Simulation summary

We ran PBEsol+U+V on CaFe3Si4O12 in C2, No. 5 (element: Fe) and found that its mean Hubbard parameter U from linear-response calculations is 7.11 eV, its mean linear-response V (metal–ligand) is 0.95 eV and its PBEsol+U+V d-orbital weight at the VBM is 34 %.

We ran PBEsol+U+V on V3MoO6 in R3, No. 146 (element: V) and found that its mean Hubbard parameter U from linear-response calculations is 6.03 eV, its mean linear-response V (metal–ligand) is 1.09 eV and its PBEsol+U+V d-orbital weight at the VBM is 61 %.

When LiNi3O4 in C2/m, No. 12 (element: Ni) is calculated with PBEsol+U+V, the mean Hubbard parameter U from linear-response calculations is 8.41 eV, the mean linear-response V (metal–ligand) is 0.92 eV and the PBEsol+U+V d-orbital weight at the VBM is 12 %.

We ran PBEsol+U+V on alpha-Sr2VO4 in I4/mmm (element: V) and found that its mean Hubbard parameter U from linear-response calculations is 6.61 eV, its mean linear-response V (metal–ligand) is 1.51 eV and its PBEsol+U+V d-orbital weight at the VBM is 31 %.

We ran PBEsol+U+V on VO2(B) in C2/m (element: V) and found that its mean Hubbard parameter U from linear-response calculations is 6.77 eV, its mean linear-response V (metal–ligand) is 1.40 eV and its PBEsol+U+V d-orbital weight at the VBM is 43 %.